With HISS, we obtain for a (10-10)-oriented slab of Ti3Ni3GeSi2 (thickness: approx. 10 Å, indexing: ordered cell, substitution: Pb for outermost Si) a calculated band gap of 0.00 eV.